DFT results

Q: What does HSE12+SOC give for Au2 In1 in I4/mmm, tetragonal?
A: The DOS near EF (about ±0.2 eV) is 0.283 states/eV per atom and the ⟨vF⟩ is 12.33 10⁵ m/s.

Task: estimate the DFT (PBEsol) result for PbGeSi3 in R3m (on the lattice of SnGeSi3).
Answer: DOS near EF (about ±0.2 eV) 0.128 states/eV per atom